Calculated properties

## NbRuAs (F-43m), on the lattice of NbRuSb
HSE06 hybrid DFT results
calculated band-gap energy: 1.17 eV

## Be$_2$Zn$_2$STe$_3$ (Pmm2)
BLYP+D4 results
remark: without LO-TO splitting
highest phonon wavenumber at q = 0 (without LO–TO splitting): 516 1/cm

## Zn$_2$HfO$_4$ (C2/m)
r2SCAN+D3(BJ)-ATM results
m$_h$* (harmonic average over directions): 1.067 m_0

## ordered Cd$_{0.25}$Zn$_{0.75}$O (P$\bar{4}$m2), uniaxial [001] strain of +0.5%
MACE-MPA-0 (machine-learned potential) results
remark: without LO-TO splitting
highest phonon wavenumber at q = 0 (without LO–TO splitting): 511 1/cm

## InSnSb (F$\bar{4}$3m)
r2SCAN meta-GGA results
E$_{form}$: 0.23 eV atom⁻¹

## Ti$_5$MoCo$_4$ (P4/mmm)
r2SCAN meta-GGA results
lattice parameter along the a axis: 3.029 Å
c-axis lattice parameter: 14.65 Å
density ρ: 7.052 g/cc
mean nearest-neighbor separation: 2.578 Å
shortest bond length from Co to its first coordination sphere: 2.535 Å
maximum first-shell Co–neighbour separation r$_{max}$: 3.116 Å

## InGa$_3$N$_2$As$_2$ (P3m1)
MS-PBEl results
calculated band-gap energy: 0.00 eV

## Sr3VBiO8 (R3m)
HISS results
volume per atom: 15.3 Å^3/atom